Calculated properties

At the transition-state theory on optB88-vdW//r²SCAN+rVV10 level, the reaction MoO2Cl2 → MoO2Cl* + Cl* at a full inhibitor layer of bis(dimethylamino)dimethylsilane (bound by SiMe2(NMe2)2 + H* → SiC4H12N* + C2H7N; 1.7 per nm²) on amorphous HfO2 with 6.7×10¹⁴ OH/cm² (1.19 nm² supercell, gas pressure 10 Pa) (remark: not checked against measurements; from a constrained structure, not a true saddle; in the adsorbed product the ligand only bridges to the surface; no saddle was found; one patch of a glass that a learned potential made; the product can fall back, so it assumes a further step that takes 1 s; with estimated vibrations) shows a lg(r_net / s⁻¹) per site, competing pathways excluded, T = 250 °C of -1.7, a lg(r_net / s⁻¹) per site, competing pathways excluded, T = 400 °C of -3.1 and a lg(r_net / s⁻¹) per site, competing pathways excluded, T = 550 °C of -5.0.